{"compound": "La₆IrP₂Se₃", "space_group": "P1̄, No. 2", "system": "Cl_Se (site 2 of 2), 1/9 substitution", "method": "hybrid DFT (HSE06)", "substitution energy [eV]": 0.6}
{"compound": "L12 VIr₃", "system": "Ru_Ir, 1/24 substitution", "method": "hybrid DFT (HSE06)", "substitution energy [eV]": 0.4}
{"compound": "CaAu2In2", "space_group": "P-1", "system": "Cd substituting for In (5-fold site), 1 in 12", "method": "hybrid DFT (HSE06)", "substitution energy [eV]": 0.1}
{"compound": "Cu₂HgGeSe₂Te₂", "space_group": "C2, No. 5", "system": "Cl_Te, 1/8 substitution", "method": "DFT-PBEsol", "substitution energy [eV]": -0.1}
{"compound": "Si₇C₃", "space_group": "Cm, No. 8", "system": "Bi_Si (site 4 of 7), 1/21 substitution", "method": "SG4", "substitution energy [eV]": 2.0}
{"compound": "In₃PAs₂", "space_group": "P2₁, No. 4", "system": "Ge_In (site 2 of 3), 1/12 substitution", "method": "DFT (LDA)", "remark": "doubtful: it includes the strain energy of another functional's geometry", "substitution energy [eV]": 1.1}
{"compound": "Ti₄InC₂P", "space_group": "P6̄m2, No. 187", "system": "Sc_Ti (site 2 of 2), 1/16 substitution", "method": "r²SCAN+D3(BJ)-ATM", "substitution energy [eV]": 0.3}
{"compound": "Ca₂NI", "space_group": "P6₃/mmc, No. 194", "system": "La_Ca, 1/16 substitution", "method": "hybrid DFT (HSE06)", "remark": "doubtful: it includes the strain energy of another functional's geometry", "substitution energy [eV]": 0.3}
{"compound": "NiCu₂Al₂", "space_group": "R3̄m, No. 166", "system": "Li_Ni, 1/7 substitution", "method": "PET-OMat-S (machine-learned potential)", "substitution energy [eV]": -0.3}
{"compound": "SnGe2STe2", "space_group": "P3m1", "system": "Al substituting for Ge (next to 3 S and 3 Te), 1 in 8", "method": "N12", "substitution energy [eV]": 0.0}
{"compound": "Bi₂Te", "space_group": "P3̄m1, No. 164", "system": "Mn_Bi (site 2 of 3), 1/24 substitution", "method": "DFT (LDA)", "remark": "doubtful: it includes the strain energy of another functional's geometry", "substitution energy [eV]": 0.6}
{"compound": "YPt₂Cu", "space_group": "P4/mmm, No. 123", "system": "Fe_Pt, 1/16 substitution", "method": "DFT-PBEsol", "substitution energy [eV]": 2.3}
{"compound": "Sc₂Sn₃Bi", "space_group": "I4₁/amd, No. 141", "system": "Zn_Sn (next to 2 Bi, 6 Sc and 4 Sn), 1/12 substitution", "method": "PET-OMat-S (machine-learned potential)", "substitution energy [eV]": 0.4}
{"compound": "CuSiO₃", "space_group": "Pmma, No. 51", "system": "Mo_Cu, 1/6 substitution", "method": "rVV10", "remark": "not the ground state", "substitution energy [eV]": 0.3}
{"compound": "ordered Cd₀.₅Hg₀.₅Te", "space_group": "P3m1, No. 156", "system": "In_Cd (site 3 of 3), 1/9 substitution", "method": "DFT-PBEsol", "remark": "doubtful", "substitution energy [eV]": 0.5}
{"compound": "Ba₂As", "space_group": "I4/mmm, No. 139", "system": "Sn_As, 1/10 substitution", "method": "hybrid DFT (HSE06)", "substitution energy [eV]": 1.0}
{"compound": "Ti₃Se₄", "space_group": "P6₃/m, No. 176", "system": "Ge_Ti, 1/12 substitution", "method": "DFT (r2SCAN)", "substitution energy [eV]": 3.5}
{"compound": "Se2Cl", "space_group": "C2/m", "system": "Sb substituting for Se (3-fold site), 1 in 24", "method": "HSE06+D3(BJ)", "remark": "doubtful: it includes the strain energy of another functional's geometry", "substitution energy [eV]": -0.4}
{"compound": "Sr₂Pd₅Au₅", "space_group": "Pmmm, No. 47", "system": "Ca_Sr (next to 6 Au and 12 Pd), 1/4 substitution", "method": "WC", "remark": "doubtful: it includes the strain energy of another functional's geometry", "substitution energy [eV]": 0.2}
{"compound": "Ti₃TaC", "space_group": "C2/m, No. 12", "system": "N_C, 1/6 substitution", "method": "DFT-PBEsol", "substitution energy [eV]": -2.3}
{"compound": "Sc₂S₃", "space_group": "Fddd, No. 70", "system": "Ni_Sc (site 2 of 2), 1/16 substitution", "method": "SevenNet-l3i5 (machine-learned potential)", "substitution energy [eV]": 5.5}
{"compound": "CaCu₄In", "space_group": "F4̄3m, No. 216", "system": "Zr_Ca, 1/4 substitution", "method": "SevenNet-l3i5 (machine-learned potential)", "substitution energy [eV]": -0.3}
{"compound": "Ga5AlSb6", "space_group": "Pm", "system": "Te substituting for Sb (site 5 of 6), 1 in 12", "method": "TM", "remark": "doubtful: it includes the strain energy of another functional's geometry", "substitution energy [eV]": 0.3}
{"compound": "Ca₂Rh₃P", "space_group": "R3̄m, No. 166", "system": "Ni_Rh, 1/12 substitution", "method": "DFT-PBEsol", "substitution energy [eV]": 0.4}